First-principles data

formula	space group	system	functional	result	experiment
La4SnBi2(100) slab	I-42d	-	r2SCAN+rVV10	surface energy per unit area 0.9 J/m^2	-
4H-ZnS	P63mc	-	DD-r2SCANH with spin-orbit coupling	theoretical energy gap 4.0 eV	band gap = 3.85 eV (4H)
Mn3Co4Si	I4/mmm	(114) surface	r²SCAN	electron work function 4.5 eV	-
ordered Hf0.2Zr0.8N	I4/m	-	GGA-PBEsol	ΔH_f -1.9 eV/atom	-
Hg3AsF6	P-31m	-	r2SCAN+rVV10	ω_p,b 7.18 eV; unscreened plasma frequency along c 0.10 eV; largest principal value of the plasma frequency tensor 7.18 eV	-
KPd4F12	Im-3	-	HSE	theoretical energy gap 0.0 eV	-
YHf3N4	P63/mmc	-	r2SCAN, with independent particles	imaginary refractive index k of the film at 248 nm 0.88; 248 nm refractive index (RI) of the film 2.56	-
Li2Ba2ThS5	C2/m	-	r2SCAN+rVV10	shear modulus 25 GPa; elastic modulus (E) 64 GPa	-